Relaxed structures from a DFT study of the C vacancy at the Si core of the basal 90° Shockley partial in SiC (P63mc)

They can include metastable forms and reference structures, such as a clean host or a free molecule. Learned potentials proposed many of the starting structures, and made any amorphous part.

The defect in the dipole's cell (C447Si448, charge -1, net moment 1 μB), relaxed in r2SCAN:
895
Lattice="19.5304 -20.1947 -1.4829 17.7455 20.1947 1.5496 0 0 12.3107" pbc="T T T"
C 7.012 -2.981 -0.083
Si 5.334 -2.255 -0.093
C 19.098 -17.971 0.02
Si 20.896 -17.347 0.001
C 20.981 -15.453 0.014
C 15.68 -15.43 0.036
Si 17.454 -14.806 0.028
Si 22.774 -14.828 0.009
C 17.497 -12.911 0.032
C 22.814 -12.922 0.026
Si 15.732 -12.281 0.037
Si 21.041 -12.286 0.028
Si 26.389 -12.315 0.043
C 10.429 -10.421 0.03
C 15.736 -10.399 0.042
C 21.053 -10.391 0.036
C 26.4 -10.399 0.045
Si 13.962 -9.783 0.042
Si 19.273 -9.759 0.041
Si 24.62 -9.746 0.04
C 8.649 -7.955 0.002
C 19.253 -7.863 0.048
C 24.619 -7.832 0.043
Si 10.421 -7.36 0.036
Si 21.026 -7.227 0.045
Si 26.404 -7.177 0.044
C 20.972 -5.336 0.047
C 26.397 -5.264 0.045
Si 6.936 -4.854 -0.032
Si 22.745 -4.686 0.039
C 22.627 -2.794 0.025
Si 20.803 -2.182 0.04
C 20.577 -0.299 0.024
C 13.942 -7.903 0.05
C 29.975 -7.83 0.058
Si 15.698 -7.26 0.054
C 10.414 -5.51 0.058
C 15.647 -5.375 0.067
C 31.814 -5.318 0.062
Si 12.14 -4.821 0.075
Si 17.396 -4.727 0.06
Si 28.204 -4.596 0.061
C 12.085 -2.935 0.116
C 17.28 -2.834 0.067
C 33.735 -2.811 0.055
C 28.245 -2.67 0.075
Si 10.321 -2.41 0.149
Si 15.485 -2.219 0.092
Si 31.961 -2.15 0.074
Si 26.373 -2.032 0.116
C 15.257 -0.334 0.113
C 32.218 -0.263 0.123
Si 28.671 0.512 0.103
Si 13.43 0.277 0.174
C 9.898 -0.577 0.446
C 8.31 -0.561 1.102
Si 26.297 0.246 1.059
Si 7.892 -2.393 1.442
C 2.93 -0.319 1.447
Si 4.757 0.292 1.385
C 4.937 2.183 1.447
Si 6.777 2.767 1.444
C 23.656 -15.472 1.543
Si 7.768 -7.353 1.535
C 7.781 -5.497 1.52
C 4.438 -2.876 1.459
Si 2.713 -2.214 1.474
C 23.163 -0.277 1.533
C 26.425 2.283 1.497
C 6.819 4.675 1.497
Si 24.666 5.42 1.548
C 22.857 9.766 1.55
Si 10.43 10.437 1.544
Si 21.09 10.396 1.547
C 15.8 12.309 1.543
C 21.1 12.284 1.535
Si 17.584 12.932 1.538
Si 22.873 12.885 1.534
Si 12.242 12.975 1.545
C 17.645 14.825 1.528
C 22.909 14.763 1.516
Si 14.097 15.486 1.538
Si 19.435 15.452 1.516
C 19.554 17.349 1.494
Si 17.809 17.995 1.512
Si 18.233 -17.336 1.561
C 18.323 -15.444 1.564
Si 14.824 -14.784 1.576
Si 20.105 -14.814 1.556
C 14.854 -12.899 1.576
C 20.15 -12.914 1.566
C 25.488 -12.947 1.576
Si 13.087 -12.281 1.575
Si 18.381 -12.285 1.571
Si 23.712 -12.295 1.569
C 13.087 -10.411 1.577
C 18.389 -10.395 1.578
C 23.725 -10.391 1.576
Si 11.313 -9.812 1.57
Si 16.613 -9.767 1.582
Si 21.942 -9.755 1.577
Si 27.292 -9.749 1.587
C 11.303 -7.948 1.576
C 16.59 -7.876 1.59
C 21.927 -7.855 1.583
C 27.298 -7.825 1.586
Si 13.055 -7.301 1.59
Si 18.354 -7.242 1.589
Si 23.706 -7.213 1.58
Si 29.082 -7.177 1.599
C 13.021 -5.426 1.61
C 18.297 -5.354 1.596
C 23.662 -5.323 1.577
C 29.099 -5.254 1.607
Si 9.544 -4.92 1.598
Si 14.755 -4.753 1.611
Si 20.058 -4.711 1.587
Si 25.445 -4.66 1.575
Si 30.921 -4.657 1.602
C 14.654 -2.86 1.632
C 19.937 -2.818 1.582
C 25.342 -2.79 1.562
C 30.994 -2.753 1.614
Si 18.13 -2.2 1.602
Si 23.493 -2.154 1.558
Si 34.664 -2.185 1.591
Si 29.188 -2.059 1.633
C 17.92 -0.314 1.603
C 34.87 -0.292 1.604
Si 16.109 0.308 1.639
Si 21.396 0.34 1.564
Si 36.674 0.332 1.571
Si 31.322 0.389 1.643
C 10.509 2.083 1.641
C 15.937 2.202 1.615
C 21.237 2.235 1.569
C 31.559 2.271 1.605
Si 12.304 2.768 1.631
Si 17.701 2.837 1.591
Si 22.97 2.9 1.556
Si 33.338 2.874 1.591
Si 28.134 2.955 1.585
C 12.237 4.671 1.59
C 17.613 4.727 1.574
C 22.912 4.778 1.559
C 28.168 4.83 1.584
Si 8.626 5.286 1.558
Si 14.021 5.33 1.582
Si 19.379 5.366 1.563
Si 29.933 5.428 1.589
C 8.636 7.217 1.552
C 13.992 7.238 1.565
C 19.339 7.26 1.556
C 24.643 7.296 1.558
C 29.949 7.306 1.586
Si 12.204 7.863 1.563
Si 17.559 7.88 1.559
Si 22.87 7.891 1.554
Si 28.178 7.912 1.581
C 12.207 9.775 1.551
C 17.55 9.771 1.55
Si 15.776 10.407 1.551
Si 26.398 10.375 1.56
C 9.559 -3.09 1.661
Si 12.87 -2.261 1.663
C 12.579 -0.378 1.743
C 29.461 -0.176 1.71
Si 10.707 0.184 1.883
Si 7.491 0.206 2.753
C 5.619 -0.361 2.893
C 25.738 -0.261 2.895
Si 6.936 -4.854 3.045
C 7.012 -2.98 2.994
Si 5.334 -2.255 2.985
Si 2.069 0.32 2.998
C 7.684 2.104 2.972
C 2.238 2.212 3.014
Si 4.053 2.825 2.995
Si 25.573 2.921 3.034
Si 5.929 5.332 3.038
Si 22.071 15.421 3.048
C 19.098 -17.971 3.094
Si 20.896 -17.347 3.076
C 20.981 -15.452 3.09
C 15.685 -15.427 3.114
Si 17.458 -14.804 3.106
Si 22.774 -14.828 3.087
C 17.498 -12.909 3.11
C 22.814 -12.923 3.104
Si 15.734 -12.279 3.114
Si 21.04 -12.287 3.106
Si 26.389 -12.315 3.121
C 10.428 -10.421 3.106
C 15.736 -10.398 3.119
C 21.052 -10.393 3.115
C 26.399 -10.4 3.124
Si 13.963 -9.782 3.118
Si 19.273 -9.76 3.118
Si 24.619 -9.749 3.118
C 8.649 -7.954 3.079
C 13.942 -7.902 3.127
C 19.251 -7.864 3.126
C 24.616 -7.835 3.12
C 29.975 -7.832 3.138
Si 10.421 -7.36 3.113
Si 15.698 -7.26 3.131
Si 21.024 -7.23 3.122
Si 26.401 -7.182 3.123
C 10.414 -5.51 3.135
C 15.647 -5.375 3.145
C 20.969 -5.339 3.125
C 26.385 -5.27 3.121
C 31.814 -5.319 3.138
Si 17.396 -4.727 3.138
Si 22.742 -4.692 3.114
Si 28.176 -4.579 3.14
C 17.28 -2.834 3.145
C 22.619 -2.799 3.103
C 33.731 -2.809 3.132
Si 20.795 -2.183 3.119
Si 31.955 -2.15 3.149
Si 26.186 -2.086 3.081
C 20.556 -0.302 3.113
Si 18.763 0.323 3.139
Si 34.002 0.347 3.138
Si 23.998 0.355 3.051
C 18.599 2.217 3.13
C 34.191 2.237 3.128
C 23.848 2.256 3.078
Si 9.545 2.691 3.134
Si 20.352 2.853 3.11
Si 30.746 2.933 3.146
C 9.527 4.624 3.113
C 14.935 4.709 3.124
C 20.272 4.741 3.103
C 25.543 4.805 3.078
C 30.804 4.808 3.132
Si 11.32 5.295 3.122
Si 16.71 5.353 3.113
Si 22.028 5.388 3.096
Si 27.296 5.442 3.114
C 11.311 7.218 3.103
C 16.671 7.252 3.1
C 21.993 7.273 3.095
C 27.294 7.312 3.116
Si 9.531 7.864 3.091
Si 14.885 7.872 3.102
Si 20.219 7.885 3.094
Si 25.521 7.903 3.099
C 9.538 9.785 3.083
C 14.882 9.771 3.092
C 20.207 9.769 3.087
C 25.512 9.768 3.097
Si 13.105 10.416 3.089
Si 18.438 10.404 3.087
Si 23.739 10.383 3.088
C 13.128 12.327 3.084
C 18.458 12.3 3.077
C 23.74 12.257 3.077
Si 14.919 12.945 3.081
Si 20.235 12.918 3.072
C 14.976 14.841 3.076
C 20.29 14.807 3.057
Si 16.777 15.466 3.066
C 16.893 17.364 3.056
Si 12.141 -4.821 3.152
C 12.085 -2.935 3.194
C 28.158 -2.612 3.157
Si 10.322 -2.41 3.227
Si 15.485 -2.219 3.17
C 15.257 -0.334 3.192
C 32.184 -0.26 3.174
C 13.245 2.169 3.18
C 28.993 2.381 3.154
Si 15.02 2.817 3.153
Si 13.43 0.277 3.252
Si 28.767 0.538 3.353
C 9.899 -0.577 3.524
C 8.31 -0.56 4.18
Si 26.588 0.529 4.332
C 4.438 -2.876 4.536
Si 7.892 -2.393 4.519
C 2.93 -0.319 4.524
Si 4.757 0.292 4.463
C 4.937 2.183 4.524
Si 6.776 2.767 4.522
Si 18.241 -17.334 4.639
C 23.655 -15.472 4.621
C 18.328 -15.442 4.641
Si 20.108 -14.813 4.633
C 20.151 -12.914 4.644
Si 18.382 -12.283 4.649
Si 23.712 -12.295 4.647
Si 11.313 -9.81 4.647
Si 7.768 -7.353 4.612
C 7.781 -5.496 4.598
C 25.344 -2.761 4.637
Si 2.713 -2.214 4.551
Si 23.484 -2.156 4.64
C 23.185 -0.282 4.609
Si 21.404 0.338 4.643
Si 36.673 0.332 4.642
C 21.242 2.231 4.645
C 26.419 2.378 4.591
Si 22.985 2.875 4.622
C 6.819 4.675 4.574
C 22.917 4.761 4.629
Si 8.626 5.286 4.635
Si 19.378 5.366 4.642
Si 24.666 5.416 4.621
C 8.636 7.217 4.629
C 13.992 7.238 4.643
C 19.338 7.259 4.634
C 24.643 7.293 4.633
Si 12.204 7.863 4.64
Si 17.558 7.88 4.637
Si 22.871 7.892 4.631
C 12.207 9.775 4.629
C 17.55 9.771 4.628
C 22.858 9.766 4.628
Si 10.43 10.436 4.623
Si 15.776 10.407 4.628
Si 21.09 10.396 4.624
Si 26.398 10.375 4.637
C 15.8 12.309 4.62
C 21.101 12.283 4.613
Si 17.584 12.932 4.615
Si 22.873 12.886 4.611
Si 12.242 12.974 4.622
C 17.645 14.825 4.605
C 22.91 14.763 4.593
Si 14.096 15.487 4.615
Si 19.435 15.452 4.593
C 19.554 17.349 4.571
Si 17.809 17.995 4.588
C 18.004 19.891 4.583
Si 14.83 -14.779 4.655
C 14.857 -12.894 4.654
C 25.488 -12.947 4.654
Si 13.09 -12.275 4.653
C 13.088 -10.407 4.655
C 18.389 -10.394 4.656
C 23.725 -10.391 4.655
Si 16.614 -9.765 4.659
Si 21.942 -9.754 4.655
Si 27.292 -9.748 4.665
C 11.303 -7.947 4.653
C 16.589 -7.875 4.668
C 21.928 -7.852 4.66
C 27.298 -7.824 4.665
Si 13.055 -7.3 4.667
Si 18.354 -7.242 4.667
Si 23.707 -7.209 4.658
Si 29.08 -7.172 4.674
C 13.021 -5.425 4.687
C 18.297 -5.354 4.675
C 23.664 -5.314 4.657
C 29.094 -5.241 4.678
Si 9.544 -4.92 4.676
Si 14.755 -4.753 4.689
Si 20.058 -4.712 4.666
Si 25.446 -4.651 4.652
Si 30.923 -4.661 4.678
C 9.559 -3.09 4.738
C 14.655 -2.859 4.711
C 19.937 -2.819 4.665
C 30.996 -2.762 4.687
Si 12.871 -2.261 4.741
Si 18.13 -2.2 4.683
Si 34.665 -2.186 4.666
Si 29.198 -2.054 4.715
C 17.916 -0.315 4.688
C 34.866 -0.291 4.668
Si 16.108 0.308 4.721
Si 31.388 0.383 4.746
C 10.51 2.083 4.719
C 15.936 2.201 4.694
C 31.578 2.272 4.688
Si 12.304 2.768 4.709
Si 17.7 2.837 4.671
Si 33.35 2.878 4.671
Si 28.155 3.007 4.675
C 12.236 4.67 4.668
C 17.613 4.727 4.653
C 28.174 4.86 4.667
Si 14.021 5.33 4.66
Si 29.942 5.443 4.669
C 29.952 7.315 4.665
Si 28.177 7.913 4.656
C 12.58 -0.378 4.821
C 29.6 -0.196 4.851
Si 10.707 0.184 4.961
Si 7.491 0.206 5.83
C 5.618 -0.361 5.971
C 25.844 -0.22 5.97
C 7.684 2.104 6.049
Si 6.936 -4.854 6.123
C 7.012 -2.98 6.072
Si 5.333 -2.254 6.062
Si 2.068 0.321 6.074
Si 24.051 0.367 6.109
C 2.238 2.212 6.091
Si 4.052 2.825 6.073
Si 25.571 2.962 6.136
Si 5.929 5.332 6.116
Si 20.235 12.918 6.15
C 20.29 14.808 6.134
Si 22.071 15.421 6.125
Si 16.777 15.466 6.143
C 16.894 17.364 6.132
C 19.102 -17.97 6.174
Si 20.898 -17.346 6.155
C 20.983 -15.451 6.169
C 15.692 -15.423 6.192
Si 17.463 -14.801 6.183
Si 22.775 -14.827 6.165
C 17.501 -12.907 6.188
C 22.814 -12.922 6.182
Si 15.737 -12.275 6.192
Si 21.041 -12.286 6.185
Si 26.388 -12.314 6.199
C 10.429 -10.416 6.184
C 15.737 -10.395 6.197
C 21.053 -10.391 6.194
C 26.399 -10.397 6.202
Si 13.963 -9.78 6.196
Si 19.273 -9.759 6.197
Si 24.62 -9.746 6.196
C 8.648 -7.953 6.157
C 13.943 -7.901 6.205
C 19.252 -7.863 6.204
C 24.617 -7.83 6.199
C 29.974 -7.828 6.214
Si 10.421 -7.36 6.191
Si 15.698 -7.259 6.21
Si 21.025 -7.228 6.201
Si 26.401 -7.175 6.201
C 10.414 -5.51 6.213
C 15.648 -5.375 6.224
C 20.971 -5.337 6.204
C 26.387 -5.259 6.198
C 31.816 -5.32 6.214
Si 12.141 -4.821 6.23
Si 17.397 -4.726 6.217
Si 22.743 -4.689 6.197
Si 28.182 -4.574 6.218
C 17.282 -2.834 6.227
C 22.623 -2.797 6.189
C 33.739 -2.814 6.208
C 28.174 -2.604 6.235
Si 15.486 -2.219 6.25
Si 20.799 -2.184 6.201
Si 31.968 -2.151 6.226
Si 26.225 -2.072 6.153
C 20.572 -0.302 6.195
Si 18.772 0.323 6.219
Si 34.034 0.347 6.22
C 18.603 2.216 6.208
C 34.206 2.239 6.206
C 23.864 2.261 6.156
C 29.005 2.395 6.231
Si 9.544 2.691 6.212
Si 15.02 2.817 6.232
Si 20.357 2.852 6.187
Si 30.763 2.94 6.224
C 9.527 4.625 6.191
C 14.935 4.709 6.202
C 20.274 4.74 6.179
C 25.544 4.828 6.163
C 30.811 4.816 6.21
Si 11.32 5.295 6.199
Si 16.71 5.353 6.191
Si 22.031 5.381 6.17
Si 27.298 5.462 6.196
C 11.311 7.218 6.181
C 16.671 7.252 6.178
C 21.995 7.269 6.17
C 27.294 7.325 6.195
Si 9.53 7.864 6.169
Si 14.885 7.872 6.18
Si 20.22 7.883 6.171
Si 25.519 7.907 6.175
C 9.537 9.785 6.161
C 14.882 9.771 6.169
C 20.207 9.768 6.165
C 25.511 9.771 6.174
Si 13.105 10.416 6.167
Si 18.439 10.404 6.164
Si 23.739 10.385 6.165
C 13.128 12.327 6.161
C 18.458 12.3 6.155
C 23.74 12.259 6.154
Si 14.92 12.945 6.158
C 14.977 14.841 6.152
C 12.085 -2.935 6.272
Si 10.321 -2.41 6.304
C 15.258 -0.334 6.274
C 32.245 -0.264 6.261
Si 13.431 0.277 6.332
C 13.245 2.169 6.258
Si 28.83 0.545 6.442
C 9.898 -0.577 6.602
C 8.309 -0.561 7.257
Si 4.756 0.292 7.54
Si 26.64 0.544 7.472
C 4.437 -2.876 7.614
Si 7.891 -2.393 7.597
Si 2.712 -2.214 7.629
C 2.928 -0.318 7.601
C 4.936 2.183 7.602
Si 6.776 2.767 7.6
C 19.555 17.349 7.648
Si 18.243 -17.333 7.719
C 23.656 -15.472 7.699
C 18.328 -15.441 7.721
Si 14.837 -14.771 7.731
Si 20.109 -14.812 7.712
C 14.861 -12.889 7.731
C 20.151 -12.912 7.722
C 25.488 -12.946 7.732
Si 13.092 -12.273 7.732
Si 18.383 -12.282 7.728
Si 23.712 -12.293 7.725
C 13.089 -10.406 7.734
C 18.389 -10.393 7.735
C 23.726 -10.388 7.733
Si 11.313 -9.81 7.726
Si 16.614 -9.765 7.738
Si 21.944 -9.751 7.733
Si 27.291 -9.744 7.744
C 11.303 -7.947 7.731
C 16.591 -7.874 7.747
C 21.931 -7.848 7.739
C 27.297 -7.816 7.744
Si 7.768 -7.353 7.69
Si 13.055 -7.3 7.746
Si 18.356 -7.241 7.745
Si 23.711 -7.202 7.738
C 7.781 -5.496 7.676
C 23.671 -5.304 7.738
Si 20.062 -4.709 7.746
Si 25.453 -4.634 7.732
C 19.945 -2.816 7.748
C 25.364 -2.74 7.712
Si 34.672 -2.186 7.744
Si 23.504 -2.147 7.72
C 23.236 -0.271 7.682
Si 21.436 0.34 7.718
Si 36.682 0.333 7.723
C 21.25 2.232 7.721
C 26.434 2.393 7.672
Si 17.703 2.837 7.748
Si 22.99 2.876 7.701
Si 33.363 2.882 7.748
C 6.819 4.675 7.652
C 12.236 4.671 7.746
C 17.614 4.726 7.73
C 22.919 4.763 7.706
C 28.179 4.876 7.743
Si 8.626 5.286 7.713
Si 14.021 5.331 7.738
Si 19.38 5.365 7.718
Si 24.663 5.43 7.703
Si 29.949 5.452 7.746
C 8.636 7.217 7.707
C 13.992 7.238 7.721
C 19.339 7.259 7.711
C 24.642 7.302 7.712
C 29.955 7.323 7.742
Si 12.204 7.863 7.718
Si 17.559 7.88 7.714
Si 22.869 7.895 7.707
Si 28.179 7.919 7.735
C 12.207 9.776 7.707
C 17.551 9.771 7.705
C 22.856 9.768 7.704
Si 10.43 10.438 7.7
Si 15.777 10.407 7.706
Si 21.089 10.397 7.702
Si 26.397 10.377 7.715
C 15.801 12.309 7.697
C 21.1 12.284 7.691
Si 17.585 12.932 7.692
Si 22.872 12.886 7.689
Si 12.243 12.974 7.698
C 17.645 14.824 7.682
C 22.909 14.763 7.671
Si 14.1 15.484 7.692
Si 19.435 15.452 7.671
Si 17.809 17.995 7.665
C 18.002 19.892 7.658
Si 29.082 -7.17 7.751
C 13.021 -5.426 7.765
C 18.3 -5.353 7.753
C 29.098 -5.238 7.754
Si 9.544 -4.92 7.753
Si 14.755 -4.753 7.766
Si 30.929 -4.661 7.754
C 9.559 -3.09 7.816
C 14.653 -2.86 7.788
C 31.009 -2.763 7.763
Si 12.87 -2.262 7.819
Si 18.135 -2.2 7.763
Si 29.219 -2.048 7.793
C 17.93 -0.315 7.769
C 34.884 -0.292 7.753
Si 16.113 0.308 7.8
Si 31.436 0.384 7.817
C 10.509 2.083 7.797
C 15.939 2.201 7.772
C 31.597 2.277 7.763
Si 12.304 2.768 7.787
Si 28.17 3.027 7.754
C 12.578 -0.379 7.899
C 29.67 -0.196 7.907
Si 10.707 0.184 8.038
Si 7.49 0.206 8.908
C 5.618 -0.36 9.048
C 7.012 -2.98 9.15
Si 5.333 -2.255 9.14
C 25.858 -0.216 9.058
C 7.684 2.104 9.127
Si 20.897 -17.346 9.234
C 20.982 -15.452 9.247
Si 22.774 -14.827 9.243
C 8.649 -7.953 9.235
Si 6.936 -4.854 9.201
Si 2.069 0.321 9.154
Si 24.088 0.381 9.207
C 2.239 2.212 9.171
C 23.866 2.27 9.237
Si 4.053 2.826 9.151
Si 25.572 2.97 9.213
C 25.543 4.837 9.239
Si 5.929 5.332 9.194
Si 22.031 5.388 9.244
C 21.994 7.274 9.245
Si 9.53 7.865 9.246
Si 20.22 7.885 9.248
C 9.537 9.786 9.237
C 14.883 9.771 9.247
C 20.207 9.77 9.242
Si 13.105 10.415 9.244
Si 18.438 10.404 9.242
Si 23.738 10.385 9.243
C 13.129 12.326 9.237
C 18.458 12.3 9.233
C 23.74 12.259 9.232
Si 14.921 12.944 9.236
Si 20.234 12.918 9.227
C 14.979 14.839 9.23
C 20.29 14.808 9.212
Si 22.071 15.422 9.203
Si 16.779 15.465 9.22
C 16.898 17.362 9.209
C 19.1 -17.97 9.255
C 15.689 -15.425 9.27
Si 17.46 -14.802 9.263
C 17.499 -12.908 9.266
C 22.814 -12.922 9.26
Si 15.735 -12.277 9.272
Si 21.041 -12.285 9.263
Si 26.388 -12.314 9.277
C 10.429 -10.418 9.263
C 15.737 -10.397 9.276
C 21.054 -10.389 9.271
C 26.399 -10.397 9.279
Si 13.963 -9.782 9.276
Si 19.274 -9.758 9.275
Si 24.621 -9.743 9.274
C 13.942 -7.902 9.284
C 19.255 -7.86 9.282
C 24.619 -7.826 9.277
C 29.977 -7.832 9.288
Si 10.421 -7.36 9.269
Si 15.698 -7.259 9.288
Si 21.029 -7.223 9.279
Si 26.402 -7.165 9.282
C 10.414 -5.51 9.291
C 15.647 -5.375 9.301
C 20.98 -5.331 9.283
C 31.819 -5.322 9.291
C 26.389 -5.239 9.282
Si 12.14 -4.821 9.308
Si 17.396 -4.727 9.294
Si 22.754 -4.675 9.28
Si 28.188 -4.57 9.295
C 12.085 -2.935 9.349
C 17.28 -2.835 9.302
C 22.65 -2.778 9.279
C 33.745 -2.815 9.285
C 28.186 -2.601 9.308
Si 15.485 -2.22 9.326
Si 20.817 -2.181 9.283
Si 31.978 -2.151 9.304
Si 26.243 -2.051 9.254
C 15.256 -0.335 9.348
C 20.611 -0.297 9.278
C 32.259 -0.266 9.345
Si 18.79 0.325 9.299
Si 34.042 0.347 9.303
C 13.245 2.17 9.335
C 18.608 2.216 9.285
C 34.208 2.239 9.287
C 29.04 2.431 9.295
Si 9.544 2.691 9.29
Si 15.02 2.817 9.309
Si 20.361 2.852 9.263
Si 30.783 2.958 9.297
C 9.527 4.625 9.269
C 14.935 4.709 9.279
C 20.276 4.74 9.256
C 30.823 4.83 9.285
Si 11.32 5.296 9.277
Si 16.71 5.353 9.268
Si 27.298 5.468 9.273
C 11.31 7.219 9.259
C 16.671 7.252 9.255
C 27.294 7.33 9.272
Si 14.885 7.872 9.257
Si 25.519 7.91 9.255
C 25.51 9.773 9.252
Si 10.321 -2.41 9.382
Si 13.43 0.277 9.408
Si 28.898 0.574 9.442
C 9.897 -0.577 9.679
C 8.309 -0.561 10.335
Si 26.819 0.553 10.481
Si 4.756 0.292 10.618
C 4.437 -2.876 10.692
Si 7.891 -2.393 10.675
Si 2.713 -2.214 10.707
C 2.929 -0.319 10.68
C 4.936 2.183 10.68
C 26.432 2.384 10.729
Si 6.776 2.767 10.677
C 6.819 4.675 10.73
C 22.909 14.763 10.749
Si 19.435 15.452 10.749
C 19.555 17.349 10.726
Si 17.81 17.995 10.744
C 18.004 19.892 10.741
Si 18.237 -17.335 10.798
C 23.656 -15.472 10.777
C 18.325 -15.443 10.799
Si 14.822 -14.786 10.809
Si 20.107 -14.813 10.79
C 14.853 -12.9 10.809
C 20.15 -12.914 10.799
C 25.488 -12.947 10.809
Si 13.087 -12.279 10.811
Si 18.382 -12.284 10.805
Si 23.712 -12.294 10.802
C 13.087 -10.41 10.812
C 18.389 -10.394 10.812
C 23.726 -10.389 10.81
Si 11.313 -9.811 10.805
Si 16.614 -9.765 10.816
Si 21.945 -9.75 10.811
Si 27.292 -9.746 10.819
C 11.303 -7.948 10.809
C 16.59 -7.875 10.824
C 21.935 -7.844 10.816
C 27.299 -7.822 10.818
Si 7.768 -7.353 10.768
Si 13.055 -7.301 10.823
Si 18.355 -7.241 10.822
Si 23.717 -7.196 10.816
Si 29.084 -7.175 10.825
C 7.781 -5.496 10.754
C 13.021 -5.426 10.843
C 18.299 -5.353 10.829
C 23.683 -5.294 10.818
C 29.103 -5.253 10.825
Si 9.543 -4.92 10.831
Si 14.755 -4.753 10.844
Si 20.06 -4.709 10.821
Si 30.93 -4.663 10.83
Si 25.469 -4.605 10.83
C 19.94 -2.818 10.817
C 31.015 -2.767 10.834
C 25.402 -2.677 10.839
Si 18.133 -2.201 10.836
Si 34.668 -2.186 10.824
Si 23.538 -2.129 10.823
C 17.923 -0.316 10.837
C 34.877 -0.292 10.841
C 23.316 -0.247 10.806
Si 36.678 0.332 10.807
Si 21.466 0.35 10.813
C 15.938 2.202 10.848
C 21.251 2.237 10.8
C 31.589 2.274 10.841
Si 17.703 2.838 10.824
Si 22.982 2.9 10.776
Si 33.356 2.88 10.828
Si 28.164 3.029 10.814
C 12.236 4.671 10.823
C 17.614 4.727 10.807
C 22.917 4.779 10.779
C 28.177 4.877 10.815
Si 8.626 5.286 10.791
Si 14.021 5.33 10.815
Si 19.38 5.366 10.795
Si 24.668 5.427 10.784
Si 29.946 5.449 10.821
C 8.636 7.218 10.785
C 13.992 7.238 10.798
C 19.339 7.26 10.788
C 24.644 7.301 10.792
C 29.954 7.32 10.819
Si 12.204 7.863 10.796
Si 17.559 7.88 10.792
Si 22.87 7.894 10.786
Si 28.179 7.917 10.814
C 12.208 9.775 10.784
C 17.55 9.771 10.783
C 22.857 9.767 10.782
Si 10.431 10.436 10.776
Si 15.776 10.407 10.784
Si 21.089 10.397 10.779
Si 26.397 10.377 10.793
C 15.8 12.309 10.776
C 21.1 12.284 10.768
Si 17.584 12.932 10.771
Si 22.872 12.886 10.767
Si 12.244 12.972 10.775
C 17.645 14.824 10.76
Si 14.102 15.484 10.769
C 9.559 -3.09 10.893
C 14.653 -2.86 10.865
Si 12.87 -2.262 10.896
Si 29.225 -2.055 10.861
Si 16.111 0.308 10.872
Si 31.418 0.381 10.89
C 10.509 2.083 10.874
Si 12.304 2.768 10.864
C 12.578 -0.379 10.976
C 29.658 -0.202 10.959
Si 10.707 0.184 11.115
Si 7.491 0.206 11.986
C 5.619 -0.361 12.126
Si 2.069 0.32 12.232
C 7.684 2.104 12.205
C 2.238 2.212 12.249
Si 4.053 2.825 12.229
C 23.833 2.337 12.32
Si 20.357 2.855 12.341
Si 25.584 2.945 12.299
C 9.527 4.625 12.346
C 20.274 4.742 12.333
C 25.55 4.822 12.319
Si 5.929 5.332 12.271
Si 16.71 5.353 12.345
Si 22.03 5.387 12.325
C 11.311 7.218 12.336
C 16.671 7.252 12.333
C 21.994 7.273 12.325
Si 9.531 7.865 12.324
Si 14.885 7.872 12.335
Si 20.22 7.885 12.326
Si 25.521 7.907 12.334
C 9.538 9.786 12.315
C 14.882 9.771 12.325
C 20.207 9.769 12.32
C 25.512 9.771 12.331
Si 13.105 10.416 12.323
Si 18.438 10.404 12.32
Si 23.739 10.383 12.321
C 13.128 12.327 12.317
C 18.458 12.3 12.311
C 23.74 12.258 12.31
Si 14.92 12.944 12.315
Si 20.234 12.918 12.305
C 14.977 14.84 12.309
C 20.29 14.808 12.29
Si 22.071 15.421 12.281
Si 16.778 15.466 12.299
C 16.896 17.363 12.289
Si 18.774 0.324 12.365
Si 34.018 0.347 12.388
Si 24.074 0.483 12.382
C 13.245 2.17 12.412
C 18.604 2.217 12.361
C 34.198 2.237 12.366
C 28.978 2.366 12.358
Si 9.544 2.691 12.367
Si 15.02 2.817 12.386
Si 30.737 2.922 12.369
C 14.935 4.709 12.357
C 30.8 4.803 12.36
Si 11.32 5.295 12.355
Si 27.3 5.455 12.354
C 27.296 7.321 12.352
C 18.004 19.891 13.82
